DFT results

According to r2SCAN+D3(BJ), AgInS in Ima2 has a mass per unit volume of 5.721 g cm⁻³, an average nearest-neighbor distance of 2.494 Å, a cell parameter a of 6.617 Å, a unit-cell parameter b of 8.041 Å, a cell length c of 11.12 Å and a mean In-site bond distance (CN = 2) of 2.737 Å.

At the DFT-PBEsol level, InWN3 in Pmc21 shows a distance from N to its farthest first-shell neighbor of 1.944 Å.

According to DFT (r2SCAN), IrRu5 in Cmmm has an atomic volume of 13.7 Å3/atom.

According to EAM (force field), TaAu5 in P4/mmm (+0.75% uniaxial strain along [100]) has an energy difference ΔE with respect to the unstrained lattice of 0.321 meV atom⁻¹ and a uniaxial stress (+ tensile, − compressive) of 0.770 GPa.